DFT results

Be2Mg4CaSr2N6 [#8] was studied in HSEsol, where its net magnetization equals 0.00 μB per atom.

Within r2SCAN, Mg3SeS2 [#71] is found to have a static dielectric constant for point-charge screening of 15.7.

a (101)-oriented PdK3H3 surface [#136] was studied in r2SCAN, where its surface energy equals 0.24 J/m².

KNaSb2S4 [C2] was studied in HSE06, where its calculated smallest valence-to-conduction band separation at the same k-point equals 1.93 eV and its calculated SOC-corrected band gap equals 1.85 eV.

Within r2SCAN, AlGaRu2 [#225] is found to have a net magnetization of 0.00 μB per atom.

Within PBEsol, AlRe2Mg [#99] is found to have a mean atomic volume of 15.1 Å³/atom.

Sb2O3 [P21/c] was studied in HSE06, where its calculated bandgap energy equals 3.83 eV. Experimentally, Sb2O3 (phase not stated) has a band gap of 4.2 eV.

Within r2SCAN, Ir2Co [#71] is found to have a bulk modulus B0 of 300 GPa.

a (010)-oriented NiMoP6 surface [#12] was studied in r2SCAN (remark: perhaps lowered by a distortion), where its surface energy equals 0.81 J/m².

Within r2SCAN+U ΔSCF, scaled to measurement, SrY3Si8CN13 [P3] is found to have an estimated lowest 4f→5d absorption energy of Ce³⁺ of 2.22 eV.

CuLa2Sr2O2N2 [#139] was studied in r2SCAN, where its net magnetization equals 0.00 μB per atom.

Within r2SCAN, Co5Ge [#189] is found to have a formation enthalpy of 0.03 eV/atom.